DFT results

Crystal & Symmetry & System & Theory & Remark & Result \\
\hline
alpha-cristobalite silicon dioxide & P4$_{1}$2$_{1}$2 & Bi on the Si site (Bi$_{Si}$), 1/8 substitution & SCAN & - & net spin magnetization integrated over the cell 1 μB; largest on-site spin moment 0.274 μB \\
Si$_{2}$CGe (110) & Pmn2$_{1}$ & film 9.2 angstroms in thickness & PET-MAD-S 1.6 (machine-learned potential) & - & γ$_{surf}$ 1.61 J m-2 \\
Sb3GaSeS3Te2 & Cm & sheet, 2 layers & PET-OMat-S+D3(BJ) (machine-learned potential) & - & cleavage energy 0.39 J m-2 \\
LuAlO$_{3}$ (lutetium orthoaluminate) & R-3c & - & GGA-PBE & doubtful & mean separation ⟨d⟩ between lutetium and its 3 closest neighbors 2.168 Å \\